Task: estimate the r²SCAN + T-matrix and Boltzmann transport result for P_{i} in AlAs (charge state -1, free-carrier scattering neglected, defect concentration 1 × 10²⁰ cm⁻³) (remark: this method missed its lab check on dopants that give free carriers; the defect's scattering is probably a little low).
Answer: average inverse phonon lifetime due to defects at 0.5 THz 0.063 ns⁻¹, average inverse phonon lifetime due to defects at 1 THz 1.4 ns⁻¹, average inverse phonon lifetime due to defects at 1.5 THz 12 ns⁻¹, average inverse phonon lifetime due to defects at 2 THz 89 ns⁻¹, average inverse phonon lifetime due to defects at 3 THz 88 ns⁻¹ and average inverse phonon lifetime due to defects at 4 THz 69 ns⁻¹

Task: estimate the r²SCAN + T-matrix and Boltzmann transport result for As_{O} in rhombohedral GaInZnO4 in R3m, No. 160 (ordered crystal model, O site in a 1 Ga/3 Zn coordination shell, defect charge q = -1, N_def = 1×10^20 cm^-3, phonon-electron scattering omitted) (remark: this method missed its lab check on dopants that give free carriers; the defect's scattering is probably a little low; the change in the bonds probably reaches beyond the atoms calculated; the real, disordered material conducts heat much less well).
Answer: average inverse phonon lifetime due to defects at 0.5 THz 0.035 ns⁻¹, average inverse phonon lifetime due to defects at 1 THz 0.85 ns⁻¹, average inverse phonon lifetime due to defects at 1.5 THz 12 ns⁻¹, average inverse phonon lifetime due to defects at 2 THz 160 ns⁻¹, average inverse phonon lifetime due to defects at 3 THz 76 ns⁻¹ and average inverse phonon lifetime due to defects at 4 THz 95 ns⁻¹